F-terminated monoclinic HfO2(001) (7.6 bridging F/nm²), surface Hf atom (bonded to 4 O and 2 F, and to F of the adsorbate; 1.0 Å below the adsorbate-free surface's top heavy atom) beside intact adsorbed ClF3, at a coverage of 0.95/nm² by PBEsol ΔSCF on r2SCAN+rVV10 geometries (remark: its lab check passed, but had no case like this; one of several forms of this termination; the surface is metastable, as it has a lower form; its calibration, in a metal, may not carry over; at best metastable, as a reacted form is lower; less sure for a transition metal in a compound) -> core-level Hf 4f7/2 binding energy (from the vacuum level of the adsorbate-free surface, calibrated to one measured line) 22.36 eV
CO2 adsorbate on a bare hexagonal La2O3(0001) slab, molecular adsorption, coverage 0.83 nm⁻² by HSE06-D3//r2SCAN+rVV10 (remark: a bond of the surface opens) -> adsorption energy (negative if bound) -1.51 eV
a-Si3N4 surface (4.3 NH2 nm⁻², 4.3 NH nm⁻²), band of the rock of NH2 bonded to Si (mixed with the Si-N stretch of NH2 bonded to Si; the lower in wavenumber of 2 such; 3 modes per cell) at the reacting site before the step N-H* + SiMe3(NMe2) → N-SiMe3* + HNMe2, A_cell = 1.2 nm² by rev-vdW-DF2 (remark: such values missed their lab check in r2SCAN+rVV10; one small patch, and a learned potential made the glass) -> harmonic wavenumber (intensity-weighted mean) 845 cm-1
orthorhombic Sb2Se3 [Pnma], interstitial Na by r2SCAN+rVV10 (remark: this charge state isn't settled) -> Bader charge of the Na atom (defect charge -1) 0.83 e
GeSe2 (amorphous), one NH3 molecule, at rest in the lowest-energy site of one cell, centered 2.62 Å from the nearest atom of the pristine glass, shortest contact N–Ge 2.25 Å by r2SCAN+rVV10 (remark: a learned potential made the glass) -> harmonic wavenumber of the guest with the glass held still (7th highest mode) 640 cm-1, harmonic wavenumber of the guest with the glass held still (8th highest mode) 610 cm-1, harmonic wavenumber of the guest with the glass held still (9th highest mode) 310 cm-1, harmonic wavenumber of the guest with the glass held still (10th highest mode) 220 cm-1, harmonic wavenumber of the guest with the glass held still (11th highest mode) 210 cm-1, harmonic wavenumber of the guest with the glass held still (12th highest mode) 170 cm-1
B adatom on Rh(100) by RPBE (remark: not checked against measurements) -> adsorption energy from the free atom (negative if bound) -7.110 eV
α-quartz GeO2 [P3_121, trigonal], point defect Mg_Ge, μ_tot(q = +1) = 1 μB, μ_tot(q = 0) = 0 μB by HISS (remark: it has rearranged away from the named sites; the same atoms are lower as another defect) -> mass-weighted displacement ΔQ between the charge states (+1/0) 2.86 amu^½ Å, largest displacement of an atom between the charge states (+1/0) 0.29 Å
CHCCHCHC on Al-terminated Ni2Al3(10-11) by r2SCAN+rVV10//rev-vdW-DF2 (remark: the same calculation in rev-vdW-DF2 missed its lab check) -> formation energy (against CH4(g) and H2(g)) 5.92 eV